formula & space group & method & remark & highest optical phonon frequency at Γ [cm-1] \\
\hline
tetragonal Tl₃NaS₂ & P-4m2 & PET-OMat-S (machine-learned potential) & without LO-TO splitting & 161 \\